Computed values

| Compound | Symmetry | Functional | Remark | ΔE_mix vs. C2/c Zn2As2O7 and C2/c Cd2As2O7 [meV per atom] |
|---|---|---|---|---|
| ZnCdAs2O7 | Cc, monoclinic | DFT-PBEsol | doubtful: the cell and its end members may not have kept one structure | 9.360 |